Calculated properties

| compound | space group | system | method | remark | result |
|---|---|---|---|---|---|
| K2Li3AsTe | R-3m, rhombohedral | - | r²SCAN | - | formation energy -0.59 eV/atom |
| SrCaSb | I4/mmm, tetragonal | element: F | r²SCAN+rVV10 | - | calculated band gap once filled with F 1.53 eV |
| Rb2O2 | Immm, orthorhombic | - | DD-r²SCANH with spin-orbit coupling | - | excess of the least direct gap over the band gap by DD-r2SCANH 0.09 eV |
| cubic quadruple perovskite CaMn7O12 | - | - | GGA-PBE | - | calculated band gap 0.00 eV |
| VO | P63/mmc, hexagonal | - | PBE+U | - | largest atomic moment 2.14 μB; magnetisation 0.00 T; lead of parallel spins over the best other order -437 meV per magnetic atom |
| Lu6Co7Ni5 | R-3m, rhombohedral | - | r²SCAN | the magnetic order is undecided | largest atomic moment 1.67 μB; magnetisation 0.41 T; size of the spin polarisation at Fermi level 33 %; lead of parallel spins over the best other order 2.5 meV per magnetic atom |
| Tl2SeCl6 | Fm-3m, cubic | - | HSE06, on r²SCAN+rVV10's cells | - | HSE06 gap's slope with the logarithm of the volume 2.72 eV; HSE06 gap's slope with pressure -113.3 meV per GPa |
| PdSnF8 | Imm2, orthorhombic | - | HSE | - | formation energy -1.81 eV/atom |
| Na2MnF5 | P4/mmm | - | r²SCAN+U | - | density 2.75 g/cm³; energy above competing phases 159 meV/atom |
| GdRh2GeSi | P4/mmm, tetragonal | - | r²SCAN | - | volume 17.0 Å³/atom |
| Zr5Nb | P-62m, hexagonal | - | r²SCAN | - | density 6.75 g/cm³; energy above competing phases 106 meV/atom; cohesive energy 5.71 eV/atom; states at Fermi level 1.30 per eV per atom |
| RbPbBr3 | Pnma, orthorhombic | - | HSE06 with spin-orbit coupling | - | excess of the least direct gap over the band gap by HSE06 with spin-orbit coupling 0.13 eV; narrowing of HSE06's band gap by spin-orbit coupling 0.50 eV |
| CsRb2I3 | Immm, orthorhombic | - | HSEsol | - | formation energy -1.65 eV/atom |
| Fr5Cu4O9 | Immm | - | r²SCAN | - | largest atomic moment 0.86 μB; magnetisation 0.00 T; lead of parallel spins over the best other order -94 meV per magnetic atom |
| K2LiAlSb2 | P-4m2, tetragonal | - | GGA-PBE | - | volume 29.9 Å³/atom |
| CaMgSi | Pnma, orthorhombic | - | GGA-PBE | - | shear modulus 40 GPa; Young's modulus 95 GPa |